Formula & Symmetry & Functional & Electron effective mass m* [m0] \\
\hline
NaCd₂InS₄ & I-42m, tetragonal & HISS & 0.23 \\